Ni2Si (dinickel silicide) in I4/mmm, fixed Pt2Si cell / DFT (PBEsol) / direction-averaged resistivity scaling figure of merit (ρ0λ) 9.776 10⁻¹⁶ Ω m² / ρ0λ within the basal plane 13.44 10⁻¹⁶ Ω m² / ρλ figure of merit for c-axis transport 6.327 10⁻¹⁶ Ω m²
titanium tungsten germanide (TiWGe2) in P4mm / r2SCAN meta-GGA / direction-averaged resistivity scaling figure of merit (ρ0λ) 11.76 10⁻¹⁶ Ω m² / ρ0λ within the basal plane 9.095 10⁻¹⁶ Ω m² / Poisson's ratio (Voigt–Reuss–Hill average) 0.271 / polycrystalline P-wave velocity 5.363 km s⁻¹ / polycrystalline transverse sound velocity 3.005 km s⁻¹ / elastic Debye temperature θD 399.2 K
TiWC in P3m1 / DFT (PBEsol) / direction-averaged resistivity scaling figure of merit (ρ0λ) 43.78 10⁻¹⁶ Ω m² / ρ0λ within the basal plane 49.34 10⁻¹⁶ Ω m² / ρλ figure of merit for c-axis transport 35.73 10⁻¹⁶ Ω m² / Poisson's ratio (Voigt–Reuss–Hill average) 0.291 / polycrystalline P-wave velocity 6.214 km s⁻¹ / polycrystalline transverse sound velocity 3.375 km s⁻¹
Ta2RuPt in I4/mmm / DFT (PBEsol) / direction-averaged resistivity scaling figure of merit (ρ0λ) 7.937 10⁻¹⁶ Ω m² / ρ0λ within the basal plane 6.695 10⁻¹⁶ Ω m² / ρλ figure of merit for c-axis transport 12.62 10⁻¹⁶ Ω m² / Poisson's ratio (Voigt–Reuss–Hill average) 0.344
intermetallic NbRuRhCu in P4mm / DFT (PBEsol) / direction-averaged resistivity scaling figure of merit (ρ0λ) 14.77 10⁻¹⁶ Ω m² / ρ0λ within the basal plane 12.44 10⁻¹⁶ Ω m² / ρλ figure of merit for c-axis transport 23.61 10⁻¹⁶ Ω m² / Poisson's ratio (Voigt–Reuss–Hill average) 0.337 / polycrystalline P-wave velocity 5.840 km s⁻¹ / polycrystalline transverse sound velocity 2.897 km s⁻¹
tantalum molybdenum carbide (TaMoC2) in P-6m2 / r2SCAN meta-GGA / direction-averaged resistivity scaling figure of merit (ρ0λ) 10.73 10⁻¹⁶ Ω m² / ρ0λ within the basal plane 8.519 10⁻¹⁶ Ω m² / ρλ figure of merit for c-axis transport 22.34 10⁻¹⁶ Ω m² / Poisson's ratio (Voigt–Reuss–Hill average) 0.260 / polycrystalline P-wave velocity 7.143 km s⁻¹ / polycrystalline transverse sound velocity 4.071 km s⁻¹
NbSiC2 in P-4m2 / DFT (PBEsol) / direction-averaged resistivity scaling figure of merit (ρ0λ) 10.12 10⁻¹⁶ Ω m² / ρ0λ within the basal plane 9.018 10⁻¹⁶ Ω m² / ρλ figure of merit for c-axis transport 13.38 10⁻¹⁶ Ω m² / Poisson's ratio (Voigt–Reuss–Hill average) 0.386 / polycrystalline P-wave velocity 7.312 km s⁻¹ / polycrystalline transverse sound velocity 3.156 km s⁻¹
Ti2AgAl in I4/mmm, on the lattice of Ti2CuAl / DFT (PBEsol) / direction-averaged resistivity scaling figure of merit (ρ0λ) 7.221 10⁻¹⁶ Ω m² / ρ0λ within the basal plane 6.245 10⁻¹⁶ Ω m² / ρλ figure of merit for c-axis transport 10.51 10⁻¹⁶ Ω m²